Computed values

Compound  Symmetry  Case  Theory  Result
ordered Li<sub>2</sub>Hf<sub>0.75</sub>Ti<sub>0.25</sub>N<sub>2</sub>  No. 156  -  r2SCAN  theoretical density 6.48 g/cm^3; E<sub>hull</sub> (compound itself excluded from the hull) 18 meV/atom; atomization energy per atom 5.05 eV/atom
LaWN<sub>3</sub>  No. 161  -  r2SCAN  volume 13.0 Å^3/atom
ordered Mg<sub>0.25</sub>Cd<sub>0.5</sub>Zn<sub>0.25</sub>Se  No. 82  -  the study of doping limits (r²SCAN, against HSE06's band edges)  p-type doping limit above the VBM 0.03 eV; upper limit of the Fermi level under n-type doping, measured down from the CBM -0.55 eV; higher of the two doping limits, each measured into the gap from its band edge 0.03 eV
NiSc7I12  R-3  (11-20) surface  r²SCAN+rVV10  ionization energy 4.13 eV
K<sub>9</sub>BaO(CN<sub>2</sub>)<sub>4</sub>F  No. 3  -  r2SCAN  volume 18.4 Å^3/atom
MgAl2Si2O8  Cmce  -  r2SCAN  incompressibility 193 GPa
Ti2CO  P4/mmm  -  r2SCAN  volume 9.8 Å^3/atom
Ti<sub>4</sub>SnO<sub>10</sub>  No. 2  -  r2SCAN  theoretical density 4.83 g/cm^3; E<sub>hull</sub> (compound itself excluded from the hull) 30 meV/atom; atomization energy per atom 6.36 eV/atom
HgIn<sub>2</sub>(P<sub>2</sub>S<sub>6</sub>)<sub>2</sub>  No. 3  -  r²SCAN+rVV10  magnetic moment 0.00 Bohr magnetons per atom
PaB<sub>2</sub>  No. 191  -  r2SCAN  incompressibility 199 GPa
Al<sub>8</sub>Cr<sub>7</sub>Se<sub>20</sub>  No. 160  -  r²SCAN+rVV10  enthalpy of formation -0.87 eV/atom
Zr4TiC5  C2/m  -  r2SCAN  modulus of rigidity 170 GPa; elastic modulus 410 GPa
BiSbClF<sub>7</sub>  No. 2  -  HSE06  magnetic moment 0.00 Bohr magnetons per atom
BaSrTa<sub>2</sub>O<sub>7</sub>  No. 71  -  HSE06  enthalpy of formation -3.15 eV/atom
In<sub>2</sub>GeTeSe  No. 156  -  the study of doping limits (r²SCAN+rVV10, against HSE06's band edges)  p-type doping limit above the VBM -0.47 eV
ScTi<sub>5</sub>C<sub>4</sub>N<sub>2</sub>  No. 164  -  r2SCAN  magnetic moment 0.00 Bohr magnetons per atom